[PBEsol on r2SCAN+rVV10 geometries] Ba-doped rutile TiO2 with 1 Ba replacing Ti and 2 interstitial H per 8 formula units, stress-free Cm structure, most stable atomic arrangement found, ideal rutile cell setting (a ≤ b) (remark: this method missed its lab check; the rutile cell is partly reconstructed): optical dielectric constant along the a axis = 5.42, relative permittivity at optical frequencies for E ∥ b = 5.66, c-axis electronic dielectric constant = 5.94
[r2SCAN+rVV10//rev-vdW-DF2] CH2CHCHCH2O + O → CH2CHCCH2O + OH reaction with all species adsorbed on Ru(10-11) (remark: not checked against measurements): surface reaction energy ΔE, each adsorbate in its own cell = 0.09 eV
[r2SCAN-D4//ωB97X-D3(BJ)] electron-impact ion-pair formation from gas-phase Mo(CO)3(PH3) producing Mo(CO)2(PH3)⁻ and CO⁺ (remark: not checked against measurements): 0 K thermochemical limit for the reaction = 14.92 eV
[harmonic transition-state theory on rev-vdW-DF2] dissociation of adsorbed Al(CH3O)I2 into Al(CH3O)I* and I* on Al-terminated Al3Ta(110) (remark: this method missed its lab check on barriers): log10 k_fwd (s⁻¹) at 200 °C = 7.4, log10 k_fwd (s⁻¹) at 300 °C = 8.3, log10 k_fwd (s⁻¹) at 400 °C = 8.9, log10 of the reverse rate constant in s⁻¹ at 300 °C, per site at unit coverages = 12.0, reactive sticking coefficient at 300 °C (log10) = 0.0
[PBEsol] SiO2(101) (α-cristobalite, 4.9 single silanols/nm²), band of the Hf-N stretch of N bonded to two C and Hf (mixed with the rock of CH3 bonded to N; one mode per cell) at the reacting site after the step O-Hf(C5H5)(NMe2)2* → O-HfH(C5H5)(NMe2)* + MeN=CH2 (earlier: HfCp(NMe2)3 binds at O-H and loses NMe2 as HNMe2), cell area 1.6 nm² (remark: not checked against measurements; the product may have lower forms): IR intensity per cell with the field normal to the surface = 3.3 km/mol
[r2SCAN] Cu interstitial in a-Ni50Ta50, seeded in the largest open-volume sites and relaxed, site-averaged (remark: a learned potential made the glass): atoms-in-molecules (AIM) charge on Cu in its relaxed site = -0.57 e, Bader volume of Cu at its equilibrium site = 13.1 Å³, m_Cu at the local minimum = 0.0 μB, shortest Cu–X distance (X = any atom), relaxed geometry = 2.38 angstrom
[ωB97X-D3(BJ)] the gas-phase reaction Al(CH3)3 + Si(OCH3)(OSiH3)3 → Al(OSi(OSiH3)3)(CH3)2 + C2H6, second reactant: a molecular model of a methoxy group; surface modeled: silica (remark: the new group bends back onto the metal, which a surface may not allow): r_Al–O (new bond in product 1) = 1.73 angstrom, Mayer bond order of the first product's new aluminum–oxygen bond = 1.01, Hirshfeld stockholder charge on the first product's aluminum atom = 0.56 e
[ωB97X-D3(BJ)] the gas-phase protolysis BCl3 + NH3 → BCl2NH2 + HCl: r_B–N (new bond in product 1) = 1.39 angstrom, Mayer bond order of the first product's new boron–nitrogen bond = 1.57, Hirshfeld stockholder charge on the first product's boron atom = 0.17 e, length of the newly formed H–Cl bond in the second product = 1.28 angstrom, Mayer bond order of the second product's new hydrogen–chlorine bond = 0.99